| Crystal | Functional | Ti–C bond distance (reacting bond, first reactant) [Å] | Mayer bond order (MBO) of the reactive Ti–C bond in the first reactant | Hirshfeld charge q_Ti in reactant 1 [e] | Length of the hydrogen–oxygen bond that reacts in the second reactant [Å] | Mayer bond order of the reacting H-O bond in the second reactant |
|---|---|---|---|---|---|---|
| gas-phase protolysis Ti(N(CH3)2)3Cp + CH3OH → Ti(N(CH3)2)3(CH3O) + CpH | ωB97X-D3(BJ) | 2.39 | 1.74 | 0.44 | 0.96 | 0.98 |